DFT results

compound; method; remark; result
bilayer with HgI2 on top of MoSSe; r²SCAN+rVV10 with HSE06 band edges; -; band offset CBM(HgI2) − CBM(MoSSe) -0.226 eV
bilayer with PtO2 on top of HfS3; r²SCAN+rVV10 with HSE06 band edges; -; band offset CBM(PtO2) − CBM(HfS3) -0.086 eV
MgAl2S4 on ZrNCl; r²SCAN+rVV10 with HSE06 band edges; -; band offset CBM(MgAl2S4) − CBM(ZrNCl) 1.624 eV
bilayer with BiOI on top of MoxW1−xSe2 (x = 0.5); r²SCAN+rVV10 with HSE06 band edges; -; band offset CBM(BiOI) − CBM(Mo0.5W0.5Se2) -1.117 eV
bilayer with InSe on top of HfNI; r²SCAN+rVV10 with HSE06 band edges; -; band offset CBM(InSe) − CBM(HfNI) -0.180 eV
bilayer with In2Se3-tet on top of ZrNI; r²SCAN+rVV10 with HSE06 band edges; -; band offset CBM(In2Se3-tet) − CBM(ZrNI) 0.241 eV
bilayer with Sb2Te2Se on top of PtS2; r²SCAN+rVV10 with HSE06 band edges; -; band offset CBM(Sb2Te2Se) − CBM(PtS2) -0.357 eV
BiOI on In2Se3-oct; r²SCAN+rVV10 with HSE06 band edges; -; band offset CBM(BiOI) − CBM(In2Se3-oct) 0.600 eV
bilayer with WSi2N4 on top of HfNCl; r²SCAN+rVV10 with HSE06 band edges; -; band offset CBM(WSi2N4) − CBM(HfNCl) 1.191 eV
Mo0.5W0.5Te2 on WSTe; r²SCAN+rVV10 with HSE06 band edges; -; band offset CBM(Mo0.5W0.5Te2) − CBM(WSTe) -0.626 eV
bilayer with PtTe2 on top of MoxW1−xTe2 (x = 0.25); r²SCAN+rVV10 with HSE06 band edges; -; band offset CBM(PtTe2) − CBM(Mo0.25W0.75Te2) -0.225 eV
bilayer with HfNBr on top of In2Se3-tet; r²SCAN+rVV10 with HSE06 band edges; -; band offset CBM(HfNBr) − CBM(In2Se3-tet) -0.040 eV
bilayer with GaSe on top of MoxW1−xSe2 (x = 0.25); r²SCAN+rVV10 with HSE06 band edges; -; band offset CBM(GaSe) − CBM(Mo0.25W0.75Se2) 0.238 eV
CdPSe3 on In2Se3-tet; r²SCAN+rVV10 with HSE06 band edges; -; band offset CBM(CdPSe3) − CBM(In2Se3-tet) 0.131 eV
bilayer with HfSe2 on top of GaSe; r²SCAN+rVV10 with HSE06 band edges; -; band offset CBM(HfSe2) − CBM(GaSe) -1.372 eV
bilayer with SnS on top of PdSe2; r²SCAN+rVV10 with HSE06 band edges; -; band offset CBM(SnS) − CBM(PdSe2) 0.555 eV
Mo0.75W0.25Te2 on WTeSe; r²SCAN+rVV10 with HSE06 band edges; -; band offset CBM(Mo0.75W0.25Te2) − CBM(WTeSe) 0.191 eV
bilayer with In2Se3-oct on top of GeSe; r²SCAN+rVV10 with HSE06 band edges; unreliable, as it has next to no gap; band offset CBM(In2Se3-oct) − CBM(GeSe) -1.562 eV
WSeS on MoSe2; r²SCAN+rVV10 with HSE06 band edges; -; band offset CBM(WSeS) − CBM(MoSe2) -0.155 eV
MoSeS on ZrSeS; r²SCAN+rVV10 with HSE06 band edges; -; band offset CBM(MoSeS) − CBM(ZrSeS) 0.501 eV
bilayer with arsenene on top of SnSe; r²SCAN+rVV10 with HSE06 band edges; -; band offset CBM(arsenene) − CBM(SnSe) -0.323 eV
bilayer with PtSSe on top of MgPSe3; r²SCAN+rVV10 with HSE06 band edges; -; band offset CBM(PtSSe) − CBM(MgPSe3) -0.296 eV
bilayer with WTeSe on top of ZrS2; r²SCAN+rVV10 with HSE06 band edges; -; band offset CBM(WTeSe) − CBM(ZrS2) 1.003 eV
bilayer with WTe2 on top of MoSi2N4; r²SCAN+rVV10 with HSE06 band edges; -; band offset CBM(WTe2) − CBM(MoSi2N4) 0.051 eV